Calculated properties

DFT (PBEsol) predicts that monoclinic Cu2InAlO4 [P2/m] has an average electron effective mass of 0.57 m0.